Calculated properties

- TiS2 in Fm-3m, at 4 GPa: DFT-PBE D(EF) 1.222 states/eV per atom, mean Fermi velocity ⟨vF⟩ 2.275 10⁵ m/s
- MnFeF4 (manganese iron fluoride), sheet: DFT-PBE D(EF) 1.315 states/eV per atom, spin polarization near EF -100 %, maximum site-projected spin moment 4.652 μ_B
- AuBiO2 (gold bismuth oxide) in P4mm: PBE+D3 D(EF) 0.123 states/eV per atom
- face-centered cubic Hf: AM05 D(EF) 1.411 states/eV per atom, mean Fermi velocity ⟨vF⟩ 4.821 10⁵ m/s
- HfWSi4 (hafnium tungsten silicide) in F222: DFT-PBE D(EF) 0.279 states/eV per atom
- SnCuO2 in P4mm: PBE+D3(BJ) (remark: doubtful) D(EF) 0.471 states/eV per atom
- Hf3NbC4 (hafnium niobium carbide) in Pm-3m, external pressure of 4 GPa: DFT-r2SCAN (remark: doubtful) D(EF) 0.175 states/eV per atom
- TaMoC2 in R-3m, +1.2% biaxial strain in the (10-10) plane: DFT-PBEsol D(EF) 0.438 states/eV per atom, mean Fermi velocity ⟨vF⟩ 6.159 10⁵ m/s, E_strained − E_unstrained 6.224 meV per atom, average in-plane stress (tensile positive) 7.739 GPa
- Al2CNTi4 in P-3m1, external pressure of 10 GPa: AM05 D(EF) 0.457 states/eV per atom
- VN in Fm-3m, at 9 GPa: DFT-PBEsol D(EF) 0.820 states/eV per atom, mean Fermi velocity ⟨vF⟩ 4.668 10⁵ m/s
- CGeMo2 in P3m1: PBE+SOC (remark: doubtful) D(EF) 0.318 states/eV per atom
- BiGaSe2Te in R3m: PBE+D3(BJ) D(EF) 0.084 states/eV per atom
- Ti5CN4 in I4/m: AM05 D(EF) 0.368 states/eV per atom
- intermetallic Co2ZrPt2 in I4/mmm: DFT-r2SCAN D(EF) 0.579 states/eV per atom, spin polarization near EF -35.75 %, maximum site-projected spin moment 1.957 μ_B
- ZnAlC in F-43m: DFT-PBE D(EF) 0.543 states/eV per atom, mean Fermi velocity ⟨vF⟩ 6.974 10⁵ m/s
- CoRuSi4 (cobalt ruthenium silicide) in P4/mmm: DFT-r2SCAN D(EF) 0.358 states/eV per atom
- CuO in P63mc: DFT-PBEsol D(EF) 1.142 states/eV per atom, mean Fermi velocity ⟨vF⟩ 2.417 10⁵ m/s
- intermetallic PdNi in R-3m: DFT-PBE D(EF) 1.650 states/eV per atom, mean Fermi velocity ⟨vF⟩ 2.855 10⁵ m/s, spin polarization near EF -82.63 %, maximum site-projected spin moment 0.859 μ_B
- BaSrW2O6 (barium strontium tungsten oxide) in P4/mmm, at the lattice parameters of BaSrV2O6: DFT-PBEsol D(EF) 0.274 states/eV per atom
- ordered Zn0.5Cd0.5O in P4/mmm, external pressure of 6 GPa: DFT-PBEsol D(EF) 0.048 states/eV per atom
- CdGeS2 in I4/mcm, +3.6% biaxial strain in the (001) plane: rev-vdW-DF2 D(EF) 0.362 states/eV per atom, E_strained − E_unstrained 4.134 meV per atom, average in-plane stress (tensile positive) 0.707 GPa
- 6R-CaSi2 in R-3m: DFT-PBEsol D(EF) 0.184 states/eV per atom
- TiNbGe2 (titanium niobium germanide) in Amm2, biaxially strained by +1.5% in the (100) plane: DFT (LDA) D(EF) 0.578 states/eV per atom, mean Fermi velocity ⟨vF⟩ 4.735 10⁵ m/s
- MoN (molybdenum nitride) in P6_3/mmc: DFT-r2SCAN D(EF) 0.340 states/eV per atom